Simulation summary

We ran HSE06 on monoclinic Pd$_2$InSb(001) surface [P2$_1$/c, no. 14] (9.2 Å film) and found that its average DOS within approximately ±0.2 eV of the Fermi level is 0.297 states/eV per atom.

When monoclinic Sb$_3$Te$_2$Se$_2$(001) surface [C2/m, no. 12] (14.3 Å film) is calculated with r2SCAN+D3(BJ)-ATM, the average DOS within approximately ±0.2 eV of the Fermi level is 0.298 states/eV per atom.

When tetragonal SrNiGe$_3$(100) surface [I4mm, no. 107] (8.7 Å film) is calculated with PBEsol (remark: doubtful), the average DOS within approximately ±0.2 eV of the Fermi level is 0.429 states/eV per atom.

We ran r2SCAN+rVV10 on monoclinic Hf$_2$NiGeSi(010) surface [C2/m, no. 12] (3.9 Å film) and found that its average DOS within approximately ±0.2 eV of the Fermi level is 0.627 states/eV per atom.

We ran r²SCAN on the (010) surface of TiAl5 [C2/m] (12.8 Å film) and found that its average DOS within approximately ±0.2 eV of the Fermi level is 0.520 states/eV per atom.

We ran HSE06 on the (11-20) surface of Co2AgCu [R-3m] (3.9 Å film) and found that its average DOS within approximately ±0.2 eV of the Fermi level is 0.255 states/eV per atom, its near-E$_F$ spin polarization is -1.13 % and its maximum spin magnetic moment on a single atom is 2.154 μ_B.

We ran r²SCAN on the (100) surface of Pd3Se [I-4] (12.6 Å film) (remark: doubtful: the cells may differ in a second way, such as a distortion that only some of them made, so their differences needn't come from the stated change) and found that its average DOS within approximately ±0.2 eV of the Fermi level is 0.678 states/eV per atom.

We ran r²SCAN on monoclinic RhPt$_2$Bi$_4$ [C2/m, no. 12] and found that its average DOS within approximately ±0.2 eV of the Fermi level is 0.469 states/eV per atom.

When the (11-20) surface of VNbCSn [P-6m2] (7.9 Å film) is calculated with HSE12, the average DOS within approximately ±0.2 eV of the Fermi level is 0.394 states/eV per atom.

We ran HISS on tetragonal HfTaGe(100) surface [I4/mmm, no. 139] (7.7 Å film) and found that its average DOS within approximately ±0.2 eV of the Fermi level is 0.648 states/eV per atom.

When tetragonal Ti$_2$W$_2$CN [I$\bar{4}$m2, no. 119] is calculated with HSE06, the average DOS within approximately ±0.2 eV of the Fermi level is 0.534 states/eV per atom.

We ran r2SCAN+rVV10 on a 2D sheet of trigonal GaAl$_3$N$_3$Sb [P3m1, no. 156] (1 layer) (remark: doubtful) and found that its average DOS within approximately ±0.2 eV of the Fermi level is 0.202 states/eV per atom.

When a (10-10) film of Co2Ni2Cu (about 8 Å thick (on the ordered crystal's own axes), with Pd for the outermost Ni) is calculated with HSE12s, the average DOS within approximately ±0.2 eV of the Fermi level is 0.244 states/eV per atom, the near-E$_F$ spin polarization is -17.31 % and the maximum spin magnetic moment on a single atom is 2.422 μ_B.

When hexagonal TiIr$_3$(0001) surface [P6$_3$/mmc, no. 194] (8.8 Å film) is calculated with HSE06, the average DOS within approximately ±0.2 eV of the Fermi level is 0.680 states/eV per atom.

We ran PBEsol on orthorhombic IrAl$_3$(001) surface [Cmcm, no. 63] (16.9 Å film) and found that its average DOS within approximately ±0.2 eV of the Fermi level is 0.319 states/eV per atom.

When cubic LaYRuCu(110) surface [F$\bar{4}$3m, no. 216] (12.2 Å film) is calculated with r²SCAN, the average DOS within approximately ±0.2 eV of the Fermi level is 0.595 states/eV per atom.

We ran HSE06 on the (11-20) surface of Sc4GaAlN2 [P-6m2] (4.8 Å film) and found that its average DOS within approximately ±0.2 eV of the Fermi level is 0.340 states/eV per atom.

We ran HSE06 on orthorhombic TaAsTe(100) surface [Immm, no. 71] (5.4 Å film) and found that its average DOS within approximately ±0.2 eV of the Fermi level is 0.378 states/eV per atom.

We ran HSE06 on monoclinic Y$_8$C$_4$Bi(110) surface [C2/m, no. 12] (3.5 Å film) and found that its average DOS within approximately ±0.2 eV of the Fermi level is 0.513 states/eV per atom.

When the (100) surface of YCo2Ge2 [I4/mmm] (5.8 Å film) is calculated with r2SCAN+rVV10 (remark: doubtful), the average DOS within approximately ±0.2 eV of the Fermi level is 0.808 states/eV per atom.

When orthorhombic PtPd$_5$Cu$_6$(010) surface [Cmmm, no. 65] (18.9 Å film) is calculated with HSE06 (remark: doubtful), the average DOS within approximately ±0.2 eV of the Fermi level is 0.323 states/eV per atom.

We ran r²SCAN on a (101)-oriented slab of SrRuGa (about 8 Å thick (on the ordered crystal's own axes), with Sn for the outermost Ga) and found that its average DOS within approximately ±0.2 eV of the Fermi level is 0.766 states/eV per atom.

When a (100)-oriented slab of Cr$_5$Mn (about 13 Å thick ({100} on the underlying cubic axes)) is calculated with BEEF-vdW (remark: doubtful), the average DOS within approximately ±0.2 eV of the Fermi level is 0.901 states/eV per atom, the near-E$_F$ spin polarization is 15.74 % and the maximum spin magnetic moment on a single atom is 2.552 μ_B.

When a (110)-oriented slab of Ca$_5$PdAu$_4$ (about 8 Å thick, with Ag for the outermost Au) is calculated with HSE06, the average DOS within approximately ±0.2 eV of the Fermi level is 0.475 states/eV per atom.

When orthorhombic Mg$_2$LaPd(110) surface [Cmcm, no. 63] (11.9 Å film) is calculated with r2SCAN+SOC, the average DOS within approximately ±0.2 eV of the Fermi level is 0.727 states/eV per atom.

When ThCr2Si2-type NpFe$_2$Ge$_2$ is calculated with LDA, the average DOS within approximately ±0.2 eV of the Fermi level is 2.477 states/eV per atom, the near-E$_F$ spin polarization is 73.49 % and the maximum spin magnetic moment on a single atom is 3.310 μ_B.

When a (110)-oriented slab of Zr$_2$Al$_3$ (about 9 Å thick ({210} on the underlying cubic axes), with Ga for the outermost Al) is calculated with r²SCAN, the average DOS within approximately ±0.2 eV of the Fermi level is 0.721 states/eV per atom.

We ran LDA on ZrAuGa [P-6m2] and found that its average DOS within approximately ±0.2 eV of the Fermi level is 0.332 states/eV per atom.

We ran optPBE-vdW on hexagonal Zr$_6$GaBi$_2$(10$\bar{1}$0) surface [P$\bar{6}$2m, no. 189] (6.6 Å film) and found that its average DOS within approximately ±0.2 eV of the Fermi level is 1.304 states/eV per atom.

When tetragonal Pd$_2$AgGa(110) surface [P4/mmm, no. 123] (6.2 Å film) is calculated with HSE12s (remark: doubtful), the average DOS within approximately ±0.2 eV of the Fermi level is 0.241 states/eV per atom.

When the (110) surface of BaCuMnSe3 [Cmcm] (11.4 Å film) is calculated with optB88-vdW, the average DOS within approximately ±0.2 eV of the Fermi level is 0.362 states/eV per atom, the near-E$_F$ spin polarization is 91.97 % and the maximum spin magnetic moment on a single atom is 4.110 μ_B.

When the (100) surface of Ag2CuSbSe4 [I-42m] (8.6 Å film) is calculated with r²SCAN, the average DOS within approximately ±0.2 eV of the Fermi level is 0.510 states/eV per atom.